First-principles data

Y<sub>2</sub>FeCo<sub>3</sub> intermetallic [P6<sub>3</sub>/mmc], (10-10) face, 8.8 Å film
functional: HISS
theoretical energy gap: 0.00 eV

V<sub>4</sub>GaGeC<sub>2</sub> [P-6m2]
functional: DFT (PBEsol)
remark: without LO-TO splitting
ω<sub>max</sub>(Γ): 711 1/cm

Pd<sub>3</sub>ZnIn<sub>2</sub> intermetallic [P4/mmm], Cu atom occupying a Pd lattice site (Cu<sub>Pd</sub>) (next to 4 In, 6 Pd and 4 Zn), 1 in 12
functional: r2SCAN meta-GGA
DOS near E<sub>F</sub> (about ±0.4 eV): 0.333 states/eV per atom

TaVSi [Pnma], (001) surface, 15.7 Å film
functional: DFT-LDA
remark: doubtful: it includes the strain energy of another functional's geometry
γ<sub>surf</sub>: 3.29 J/m²

Sr<sub>2</sub>GeO<sub>4</sub> [Ama2], F atom occupying an O lattice site (F<sub>O</sub>) (site 1 of 3), 1 in 24
functional: HSE06 hybrid DFT
theoretical widest gap in the density of states around E<sub>F</sub>: 1.999 eV
theoretical HOMO-LUMO energy gap ΔE<sub>HL</sub>: 1.996 eV
M<sub>tot</sub> per cell: 1 μ_B
highest spin moment of any atom: 0.126 μ_B

MoPtPdNi intermetallic [P4mm]
functional: DFT (PBEsol)
DOS near E<sub>F</sub> (about ±0.4 eV): 0.895 states/eV per atom

Y<sub>5</sub>Mo<sub>2</sub>S<sub>12</sub> (yttrium molybdenum sulfide) [C2/m]
functional: DFT (PBEsol)
formation energy per atom: -1.58 eV per atom

Tl<sub>2</sub>Se<sub>3</sub> (thallium selenide) [C2/c], (010) face, 6.3 Å film
functional: r2SCAN meta-GGA
ionisation energy: 4.66 eV

WCoGe<sub>2</sub>Si<sub>2</sub> [P4/mmm]
functional: PBEsol+DMFT
maximum long-time d-shell magnetic moment in the paramagnetic phase: 0.111 μ_B
max. d-shell μ<sub>inst</sub>: 1.361 μ_B

Mg4In3Ga [P4/mmm], (110) surface, 11.3 Å film
functional: DFT (PBEsol)
remark: doubtful
DOS near E<sub>F</sub> (about ±0.2 eV): 0.505 states/eV per atom

Sc<sub>5</sub>HfZn<sub>6</sub> intermetallic [Cmmm], (010) face, 14.0 Å film
functional: DFT (PBEsol)
γ<sub>surf</sub>: 1.49 J/m²

HfSnO<sub>4</sub> (hafnium tin oxide) [Cmmm]
functional: vdW-DF2
bulk modulus: 174 GPa

Mg4Zn4S3O2SeTe2 [Pmm2]
functional: r2SCAN meta-GGA
mean atomic volume: 20.9 Å³ per atom

MgCrP<sub>2</sub>O<sub>7</sub> [C2], As atom occupying a P lattice site (As<sub>P</sub>), 12.5% As
functional: r2SCAN meta-GGA
remark: doubtful: the cell isn't fully relaxed
theoretical widest gap in the density of states around E<sub>F</sub>: 1.491 eV
theoretical HOMO-LUMO energy gap ΔE<sub>HL</sub>: 1.491 eV

Zn<sub>2</sub>SiO<sub>4</sub>-II, Pd atom occupying a Zn lattice site (Pd<sub>Zn</sub>), 1 in 12
functional: WC
remark: doubtful
theoretical widest gap in the density of states around E<sub>F</sub>: 0.772 eV
experiment: undoped Zn2SiO4 (willemite, R-3): band gap = 5.4 eV

Ta<sub>3</sub>In<sub>2</sub>Se<sub>6</sub> (tantalum indium selenide) [C2], neutral antisite Ta on the Se sublattice (Ta<sub>Se</sub>), 33-atom cell
functional: HSE06 hybrid DFT
DOS near E<sub>F</sub> (about ±0.4 eV): 0.195 states/eV per atom